First-principles data

RPBE run on Cu at the Σ5 symmetric tilt grain boundary with [001] tilt axis and (210) GB plane in bcc Mo, 1 solute atom per 0.89 nm² (remark: the same calculation in r2SCAN missed its lab check) finished: minimum segregation energy over all sites, relative to a substitutional site in bulk Mo (negative if bound) = -0.90 eV